* TlCoUSe3 [Cmcm]: r2SCAN+rVV10 average QTAIM atomic volume of Tl 29.4 Å^3, average QTAIM atomic volume of Co 14.2 Å^3, average QTAIM atomic volume of U 20.4 Å^3, average QTAIM atomic volume of Se 30.3 Å^3
* TiMnAs [Pnma]: r²SCAN average QTAIM atomic volume of Ti 10.8 Å^3, average QTAIM atomic volume of Mn 12.6 Å^3, average QTAIM atomic volume of As 20.4 Å^3